* low-density non-crystalline InGaZnO4 (mass density 5.24 g/cm³), O atom (bonded to 1 In and 2 Zn; 2.68 Å from the defect) at an O vacancy holding two H (charge 0; as two H on metals; the missing O was bonded to 1 In, 1 Ga and 1 Zn; nearest metals Ga at 1.7 Å, Zn at 1.8 Å, In at 2.7 Å, Zn at 2.8 Å and In at 3.5 Å): LAK on r2SCAN geometries (remark: such values missed their lab check; a learned potential made the glass) NQCC C_Q for ¹⁷O 4.54 MHz